Computed values

Crystal  System  Functional  Zero-point correction to the activation barrier [eV]  Change in zero-point energy on reaction to the separated products [eV]
H-covered Si(110)  reaction H* + H* → H2(g) (recombinative desorption) at two top atoms that surface each other across a trough (Si-H and Si-H), 1.25 nm² cell  r²SCAN+rVV10  -0.10  -0.16